Calculated properties

1. InGaSSe, sheet: DFT (PBE) electron affinity χ 4.34 eV
2. Tl2Al2P2SbAs [Pm]: PET-MAD-S 1.6 (machine-learned potential) volume per atom 26.6 Å3/atom